(0001) face of beta-Si₃N₄ carrying 6.0 NH₂ sites and 6.0 NH sites per nm², band of the antisymmetric Si-N stretch of NH bonded to two Si (one mode per cell) at the reacting site before the step N-H* + Hf(NMe2)4 → N-Hf(NMe2)3* + HNMe2, A_cell = 1.5 nm² | rev-vdW-DF2 | mean bond length ⟨r⟩ of the stretching bonds 1.718 angstrom
amorphous InGaZnO₄ (a-InGaZnO₄), O atom (bonded to 2 In and 1 Ga; 2.86 Å from the defect) at an O vacancy (charge +2; the missing O was bonded to 3 In; nearest metals In at 2.1 Å, In at 2.2 Å, In at 2.2 Å, Zn at 3.0 Å and In at 3.2 Å) | r²SCAN (remark: such values missed their lab check; a learned potential made the glass) | ¹⁷O quadrupolar coupling constant C_Q 5.15 MHz | quadrupolar asymmetry 0.05